Calculated properties

| Compound | Case | Method | Remark | Adsorption energy prior to reaction (negative values indicate binding) [eV] | ΔE from infinitely separated reactants to infinitely separated products [eV] | Energy of reaction ΔEr at the most favourable site studied (reactants and products both separated) [eV] | Energy of the adsorbed products relative to the separated reactants, prior to desorption [eV] | Desorption energy of the gaseous byproduct [eV] |
|---|---|---|---|---|---|---|---|---|
| hydroxylated α-cristobalite SiO2(101) (single silanols, 4.9 OH/nm²) | reaction O-Zr(NMe2)2(OH)* + H2O → O-Zr(NMe2)(OH)2* + HNMe2 (co-reactant's ligand exchange; following O-H* + Zr(NMe2)4 → O-Zr(NMe2)3* + HNMe2 and then O-Zr(NMe2)3* + H2O → O-Zr(NMe2)2(OH)* + HNMe2; the grafted Zr is bonded to one O and one OH of the surface), 1.63 nm² cell | r2SCAN+rVV10 | not checked against measurements | -0.85 | -0.37 | -0.67 | -1.33 | 0.96 |